Calculations on Mg3Si9B36C [R3m] with r2SCAN (remark: without LO-TO splitting) yield a maximum zone-center phonon frequency (no LO-TO splitting) of 1092 cm-1.